According to VASP (PBE), the (111) surface of diamond strained by +3% and fully terminated with equal numbers of chlorine, fluorine and hydrogen atoms has a ΔE_graft of 0.871 eV per site, an ionization potential of 6.17 eV and an electron affinity (EA) of 2.22 eV.